Simulation summary

Within r²SCAN + a Boltzmann size-effect model, MnP-type palladium monosilicide (Pnma) ((001) surface orientation, [010] transport direction, no grain boundaries, purely diffuse surface scattering) (remark: not checked against measurements; its bulk resistivity comes from a calculation that missed its lab check) is found to have a 295 K resistivity of a 5 nm-thick film of 31.0 micro-ohm cm, a 295 K resistivity of a 10 nm-thick film of 24.1 micro-ohm cm and a 295 K resistivity of a 20 nm-thick film of 20.4 micro-ohm cm.
the loss of one N(CH3)2 ligand from Al(N(CH3)2)3Cl* to form Al(N(CH3)2)2Cl* + N(CH3)2* on the aluminum/cobalt-terminated CoAl(110) facet was studied in rev-vdW-DF2 (remark: this method puts whole depositions too far uphill), where its energy of reaction with all species adsorbed separately equals -0.68 eV.
Within HSE06 on r²SCAN geometries, an In atom (bonded to 5 O; to 6 O without the defect; 2.19 Å from the defect) at an O vacancy (charge 0; the missing O was bonded to 3 In and 1 Zn; nearest metals In at 1.9 Å, In at 2.2 Å, Zn at 2.3 Å, In at 2.3 Å and Zn at 3.2 Å) in non-crystalline In–Ga–Zn oxide with [In]:[Ga]:[Zn] = 4:2:3 (remark: such values missed their lab check, which had only other elements; a learned potential made the glass; it may ionize in a larger cell) is found to have a ¹¹⁵In quadrupole coupling C_Q (eQV_zz/h) of 288 MHz.
The reaction O-H* + HfCl4 → O-HfCl3* + HCl at a full inhibitor layer of trimethoxy(propyl)silane (bound by Si(nPr)(OMe)3 + H* → SiC5H13O2* + CH4O; 1.6 per nm²), less one molecule per cell, on a-Ta2O5 slab with 4.7 surface OH per nm² (supercell area of 1.27 nm²) was studied in HSE06-D3(BJ)//r²SCAN+rVV10 (remark: not checked against measurements; one patch of a glass that a learned potential made; the slab has a lower form), where its ETS relative to the separated reactants equals -1.26 eV, its ΔE‡ (from the adsorbed state) equals 0.68 eV, its shift of the transition-state energy by the inhibitor, inhibited less uninhibited surface, each at its best site equals 0.30 eV and its net reaction energy with reactants and products at infinite separation equals -1.69 eV.